DFT (PBE) run on As2CdGe (space group Aem2, No. 39) finished: enthalpy of formation = -0.07 eV per atom [measured: As2CdGe (I-42d): formation enthalpy -64.8 kJ/mol]
revPBE run on O4Sn3Zn (space group P4mm, No. 99) (remark: doubtful: it includes the strain energy of another functional's geometry) finished: enthalpy of formation = -1.07 eV per atom
SevenNet-l3i5 (machine-learned potential) run on RuCu (space group P-6m2) finished: enthalpy of formation = 0.30 eV per atom
DFT (PBEsol) run on CuSn3 (space group P63/mmc, No. 194) finished: enthalpy of formation = 0.15 eV per atom
DFT-LDA run on Bi2GeTe4 (space group I-4m2, No. 119) (remark: doubtful: it includes the strain energy of another functional's geometry) finished: enthalpy of formation = -0.01 eV per atom [measured: Bi2GeTe4 (R-3m): formation enthalpy -149.8 kJ/mol (298 K, EMF)]
DFT (PBEsol) run on AlGaInP3 (space group C2221, No. 20) finished: enthalpy of formation = -0.38 eV per atom
DFT (PBE) run on GaN4Sc3 (space group P4/mmm, No. 123) finished: enthalpy of formation = -1.40 eV per atom
BLYP run on Al2BaO6Zr (space group P4/mmm, No. 123) (remark: doubtful: it includes the strain energy of another functional's geometry) finished: enthalpy of formation = -3.15 eV per atom
MACE-MPA-0 (machine-learned potential) run on S3Se2Sn5 (space group R-3m, No. 166) finished: enthalpy of formation = -0.41 eV per atom
PBE+D3 run on Hg3NaO2 (space group Pmma, No. 51) (remark: doubtful: it includes the strain energy of another functional's geometry) finished: enthalpy of formation = -0.32 eV per atom
DFT (PBEsol) run on HfZrCN (space group P4/mmm) finished: enthalpy of formation = -1.54 eV per atom
PET-OMat-S (machine-learned potential) run on Ge3Mg4Si (space group Amm2, No. 38) finished: enthalpy of formation = 0.00 eV per atom
PET-OMat-S (machine-learned potential) run on AsCr (space group P63/mmc, No. 194) finished: enthalpy of formation = -0.16 eV per atom
RPBE run on VNbCN (space group P3m1) (remark: doubtful: it includes the strain energy of another functional's geometry) finished: enthalpy of formation = -0.52 eV per atom
rev-vdW-DF2 run on Mo2S3Se (space group P21/m) finished: enthalpy of formation = -0.94 eV per atom
DFT-LDA run on CdSe6Zn5 (space group P3m1, No. 156) (remark: doubtful: it includes the strain energy of another functional's geometry) finished: enthalpy of formation = -0.61 eV per atom